DFT results

| compound | symmetry | functional | energy of formation [eV/atom] |
|---|---|---|---|
| Ti4MnIr3 | I4/mmm | r2SCAN | -0.78 |
| Rb₂Pu₃O₁₄Se₂ | P1̄ | r²SCAN+U | -2.19 |
| C₁₉H₁₄N₂O₃ | P1̄ | r²SCAN+rVV10 | -0.14 |
| TiCuSn intermetallic | I4/mmm | r2SCAN | -0.17 |